LaNi₂P₂ [I4/mmm, no. 139] by r²SCAN → formation energy -1.1 eV atom⁻¹
Li₃Si [R-3m, no. 166] by PBE → formation energy -0.3 eV atom⁻¹
K₂HfS₃ [Cmc2₁, no. 36] by PBE → formation energy -1.5 eV atom⁻¹
Nb₂NiOs₅ [Amm2, no. 38] by r²SCAN → formation energy -0.1 eV atom⁻¹
Mg₃OsH₆ [P6₃/mmc, no. 194] by r²SCAN → formation energy -0.2 eV atom⁻¹
Li₇P₅ [P-43m, no. 215] by LAK → formation energy -0.6 eV atom⁻¹
SbOF [P2₁/c, no. 14] by PBE → formation energy -1.8 eV atom⁻¹
Pd₂Tl [Pnma, no. 62] by r²SCAN → formation energy -0.2 eV atom⁻¹
hexagonal Ag2O [P-3m1] by r2SCAN+D4 → formation energy -0.1 eV atom⁻¹ [measured: Ag2O (Pn-3m): formation enthalpy -30.56 kJ/mol (298 K)]
Na₃Ag₄Te₄ [P4mm, no. 99] by r2SCAN+rVV10 → formation energy -0.5 eV atom⁻¹
Mn₂FeTe₃ [Pmmn, no. 59] by r2SCAN+rVV10 → formation energy -0.4 eV atom⁻¹
KHClF [Ima2, no. 46] by r²SCAN → formation energy -1.9 eV atom⁻¹
Y₂ZnTlBi [R3m, no. 160] by r²SCAN → formation energy -0.6 eV atom⁻¹
ZnHf(BO₃)₂ [P-31c, no. 163] by PBE → formation energy -2.5 eV atom⁻¹
Ac₂HfN₂Se₂ [I4/mmm, no. 139] by r2SCAN+rVV10 → formation energy -2.1 eV atom⁻¹
Y₃O₄Cl [Cmcm, no. 63] by r²SCAN → formation energy -3.7 eV atom⁻¹